DFT results

We ran r²SCAN on La at the Σ9 (221)[1-10] symmetric tilt grain boundary in bcc Mo (one solute atom per 0.89 nm²) (remark: not checked against measurements) and found that its surface segregation energy from a substitutional site in bulk Mo, solute at its most stable site on either fracture surface (negative if bound) is -5.61 eV.